Calculated properties

HfZrO4 in Pc, hafnium-site tantalum adjacent to oxygen-site fluorine, ordered phase of the alloy, minimum-energy defect configuration at each q / HSE (remark: not checked against measurements) / minimum principal component of the elastic dipole tensor, charge state -2, Fermi level at the valence band maximum (positive for expansion) -6.3 eV / intermediate principal value of the elastic dipole tensor (positive = expansive) for charge state -2, Fermi level at the VBM 6.3 eV / elastic dipole tensor, max. principal value (q = -2, E_F at VBM, > 0 for expansion) 16.3 eV
(0001)-oriented AlN with three-quarters of a monolayer of fluorine atoms, referenced to the topmost aluminum layer, C atom (bonded to 3 H and O) of intact adsorbed MeOH, surface coverage 1.00 nm⁻² / r²SCAN+rVV10 (remark: the slab has an unscreened polarization field; a bond of the surface opens) / shortest C–H bond length 1.08 Å / longest C–H bond length 1.09 Å / r(C-O) 1.46 Å / vertical offset Δz from the highest non-H atom of the pre-adsorption surface 1.4 Å
amorphous In-Ga oxide (In:Ga = 1:1), O atom (bonded to 3 In and 1 Ga; 3.80 Å from the defect) at two interstitial H from a split H2 (charge 0; as one H on metal and a hydroxyl; the metals nearest to either H are In at 1.8 Å, Ga at 2.3 Å, In at 2.7 Å, In at 2.7 Å and In at 2.8 Å) / r²SCAN (remark: not checked against measurements; a learned potential made the glass; with the core hole its sign may differ) / initial-state O 1s core-level binding energy shift relative to the O average in the defect-free film 0.29 eV / O 1s BE shift (initial state only, same atom, defective minus pristine) 0.01 eV
ZnSnO3 with an amorphous structure, reaction Sn-O + HF → Sn-F + H-O of one molecule with one Sn-O bond, attack on the Sn of an SnO6 unit at one 2.05 Å bond chosen for a low saddle point, leaving O shared by 3 Sn at 109° and 144° to that bond / r²SCAN on r²SCAN+rVV10 geometries (remark: barely checked against measurements; a learned potential made the glass; probably about 0.2 eV too low, to judge by coupled cluster on molecules; the search is unsure in glasses with a metal; the attacked bond doesn't fully break; the energy may include a settling of the glass) / transition-state energy relative to the gas-phase molecule and pristine glass 0.12 eV
In0.5Ga0.5P(001)-2×2:H, reaction SiH4(g) + H* → SiH3* + H2(g) (exchange with a surface group; the molecule's H atom bonds to the surface group's H atom, and the rest of the molecule stays on the surface) at a surface P atom, every dimer bearing a single H, lateral cell area of 1.28 nm² / HSE06-D3(BJ)//r²SCAN+rVV10 (remark: not checked against measurements; one random arrangement of the alloy) / ΔE_rxn from the separated reactants to the separated products -0.27 eV / overall reaction energy at the best site found, separated reactants to separated products -0.42 eV / ΔE_rxn from the separated reactants to the adsorbed products, prior to desorption -0.33 eV / E_des (product) 0.06 eV
cubic Y2O3 in Ia-3, interstitial O next to interstitial O, charge +1, spin 1/2, about C1 symmetry / r²SCAN on HSE06 geometries / integrated spin density summed over all O sites 1.01 electrons / integrated spin density summed over all Y sites -0.01 electrons
amorphous SiO2/amorphous InGaZnO4 heterostructure, Ga atom (bonded to 4 O at 1.78 to 1.93 Å; 4.3 Å from the defect's centre; 1.1 Å into the amorphous InGaZnO4 from the interface) at C on O's site with added H (charge +5; 5.2 Å into the amorphous InGaZnO4 from the interface) in a stack / HSE06 ΔSCF (remark: atoms' shifts narrowly missed their lab check; one small model of the interface; includes a wider rearrangement of the stack; an unsure alignment; atoms move off their sites) / Ga 2p chemical shift relative to the same atom in the absence of the defect 0.66 eV
single free-standing layer of hexagonal BN, one impact of a neutral 35 eV Ar atom, incident along the normal, aimed at a point 0.1 Å from the middle of the widest gap between the top atoms, on a line that passes 1.35 Å from N at the top and 1.38 Å from B at the top, slab at 0 K, at the moment of the greatest force on the projectile / r²SCAN+rVV10 on r²SCAN geometries (remark: not checked against measurements; one trajectory, not a mean) / system potential energy measured from that of the unperturbed target and the free projectile 16.18 eV
amorphous indium zinc oxide with an atomic In:Zn ratio of 1:3, O atom (bonded to 1 In and 3 Zn; 3.13 Å from the defect) at an O vacancy holding one H (charge -1; as H on metal; the missing O was bonded to 1 In and 3 Zn; nearest metals Zn at 1.5 Å, Zn at 1.9 Å, In at 2.2 Å, Zn at 2.7 Å and Zn at 2.9 Å) / HSE06 on r²SCAN geometries (remark: such values missed their lab check; a learned potential made the glass; it may ionize in a larger cell; metals trap two of the electrons, and in HSE06 such forms are almost never as stable as charge +1; the sign means little, as η is near 1) / ¹⁷O QCC (C_Q) 2.82 MHz
HfS2-supported HfSSe layer (S-Hf-Se bottom to top) in AbC BcA registry, stacking order: bottom → top, anions: uppercase, in-plane lattices: strained to match / optB86b-vdW (remark: not checked against measurements) / calculated electronic band gap 0.42 eV
(0001)-oriented beta-Si3N4 with surface concentrations of 6.0 NH2/nm2 and 6.0 NH/nm2, reaction N-H* + B(NMe2)3 → N-B(NMe2)2* + HNMe2 (first ligand exchange), simulation cell of area 1.50 nm² / HSE06-D3(BJ)//r²SCAN+rVV10 with a ωB97M-V cluster correction (remark: r2SCAN+rVV10 missed its lab check on barriers) / E(TS) − E(adsorbed reactants) 2.18 eV / ΔE‡ relative to separated reactants 1.39 eV / reverse barrier from the adsorbed products 1.84 eV / overall activation energy (maximum energy increase from any state to any later state, including desorption) 2.18 eV
HF attack on a Si(OH)2F-OSiH3 cluster representing SiO2 with Si–O bond rupture in aqueous medium, associative attack at 1 molar etchant, with 2 more water molecules included explicitly / r²SCAN-D4/SMD//B3LYP-D4 (remark: this method missed its lab check) / largest free energy barrier at 25 °C measured from the reactants or any preceding minimum 36.8 kJ/mol / per-bond log10 TST rate (rate in s⁻¹) for 1 M etchant at T = 25 °C 6.3